DFT results

| Formula | Symmetry | Functional | Volume [Å3/atom] |
|---|---|---|---|
| TaVCu6Zn4 | I4/mmm | PET-OMAD-S (machine-learned potential) | 12.6 |
| TiMnAl2 | P4/mmm | PBEsol | 14.2 |